Computed values

corundum-type In$_{2}$O$_{3}$, +3% uniaxial strain along [0001]; PBE0@PBE; calculated direct gap E$_{g}$,dir 3.297 eV; vs lab value: unstrained In2O3 (Ia-3): band gap 2.6 eV